DFT results

compound; space group; theory; result
ZrPtSi; Pnma; r2SCAN; "average on-site force constant of Zr 191 N/m; average on-site force constant of Pt 164 N/m; average on-site force constant of Si 190 N/m"
strontium scandate; Fd-3m; r2SCAN; "strongest IR peak position 240 cm-1; band strength A of the most intense IR absorption 4805 km/mol; total intensity of the IR-active modes 6515 km/mol; ω_LO,max 646 cm-1"